Simulation summary

At the harmonic transition-state theory on r2SCAN+rVV10//rev-vdW-DF2 level, decomposition of adsorbed CNH$_2$ to adsorbed NH$_2$ and adsorbed atomic carbon on the Ru(10$\bar{1}$1) surface (remark: the same calculation in rev-vdW-DF2 missed its lab check on barriers) shows a log10(k$_1$/s⁻¹), forward step, T = 200 °C of 1.6, a log10(k$_1$/s⁻¹), forward step, T = 300 °C of 3.7, a log10(k$_1$/s⁻¹), forward step, T = 400 °C of 5.2 and a log10 of the reverse rate constant in s⁻¹ at 300 °C, per site at unit coverages of -4.1.
According to harmonic transition-state theory on optB88-vdW//rev-vdW-DF2, the reaction MoO(C2H4)F3* → MoOF3* + C2H4* on Mo(110) (remark: the same calculation in rev-vdW-DF2 missed its lab check on barriers) has a log10(k$_1$/s⁻¹), forward step, T = 200 °C of 10.5, a log10(k$_1$/s⁻¹), forward step, T = 300 °C of 10.9, a log10(k$_1$/s⁻¹), forward step, T = 400 °C of 11.1 and a log10 of the reverse rate constant in s⁻¹ at 300 °C, per site at unit coverages of 6.0.